Compound; Case; Theory; Remark; Result
gaseous CdI; name: cadmium monoiodide; G0W0@ωB97X-D3(BJ)//ωB97X-D3(BJ); not checked against measurements; "binding energy of occupied level 1 counted down from the HOMO, degenerate levels counted once 8.1 eV; binding energy of occupied level 2 counted down from the HOMO, degenerate levels counted once 9.4 eV; binding energy of occupied level 3 counted down from the HOMO, degenerate levels counted once 10.6 eV; binding energy of occupied level 4 counted down from the HOMO, degenerate levels counted once 11.4 eV; binding energy of occupied level 5 counted down from the HOMO, degenerate levels counted once 18.5 eV; binding energy of occupied level 6 counted down from the HOMO, degenerate levels counted once 18.7 eV"
gaseous BMe3(thf); name: trimethyl(tetrahydrofuran)boron; G0W0@ωB97X-D3(BJ)//ωB97X-D3(BJ); -; "binding energy of occupied level 1 counted down from the HOMO, degenerate levels counted once 9.8 eV; binding energy of occupied level 2 counted down from the HOMO, degenerate levels counted once 10.0 eV; binding energy of occupied level 3 counted down from the HOMO, degenerate levels counted once 11.1 eV; binding energy of occupied level 4 counted down from the HOMO, degenerate levels counted once 12.1 eV; binding energy of occupied level 5 counted down from the HOMO, degenerate levels counted once 12.4 eV; binding energy of occupied level 6 counted down from the HOMO, degenerate levels counted once 12.7 eV"
gaseous In(OiPr)3; name: triisopropoxoindium; G0W0@ωB97X-D3(BJ)//ωB97X-D3(BJ); -; binding energy of occupied level 1 counted down from the HOMO, degenerate levels counted once 9.7 eV
gaseous ZrCl(OH)2; name: chlorodihydroxozirconium; G0W0@ωB97X-D3(BJ)//ωB97X-D3(BJ); not checked against measurements; "binding energy of occupied level 1 counted down from the HOMO, degenerate levels counted once 7.0 eV; binding energy of occupied level 2 counted down from the HOMO, degenerate levels counted once 11.4 eV; binding energy of occupied level 3 counted down from the HOMO, degenerate levels counted once 11.5 eV; binding energy of occupied level 4 counted down from the HOMO, degenerate levels counted once 11.9 eV; binding energy of occupied level 5 counted down from the HOMO, degenerate levels counted once 12.3 eV; binding energy of occupied level 6 counted down from the HOMO, degenerate levels counted once 12.6 eV"
gaseous MgBr(OH); name: bromo(hydroxo)magnesium; G0W0@ωB97X-D3(BJ)//ωB97X-D3(BJ); -; binding energy of occupied level 1 counted down from the HOMO, degenerate levels counted once 10.8 eV
gaseous BF2(NH3); name: amminedifluoroboron; G0W0@ωB97X-D3(BJ)//ωB97X-D3(BJ); not checked against measurements; "binding energy of occupied level 1 counted down from the HOMO, degenerate levels counted once 7.0 eV; binding energy of occupied level 2 counted down from the HOMO, degenerate levels counted once 14.0 eV; binding energy of occupied level 3 counted down from the HOMO, degenerate levels counted once 14.0 eV; binding energy of occupied level 4 counted down from the HOMO, degenerate levels counted once 14.4 eV; binding energy of occupied level 5 counted down from the HOMO, degenerate levels counted once 15.2 eV; binding energy of occupied level 6 counted down from the HOMO, degenerate levels counted once 15.8 eV"
gaseous MgMe2; name: dimethylmagnesium; G0W0@ωB97X-D3(BJ)//ωB97X-D3(BJ); -; binding energy of occupied level 1 counted down from the HOMO, degenerate levels counted once 8.9 eV
gaseous SiHBr; name: bromosilylene; G0W0@ωB97X-D3(BJ)//ωB97X-D3(BJ); -; "binding energy of occupied level 1 counted down from the HOMO, degenerate levels counted once 9.4 eV; binding energy of occupied level 2 counted down from the HOMO, degenerate levels counted once 11.4 eV; binding energy of occupied level 3 counted down from the HOMO, degenerate levels counted once 12.8 eV; binding energy of occupied level 4 counted down from the HOMO, degenerate levels counted once 16.9 eV"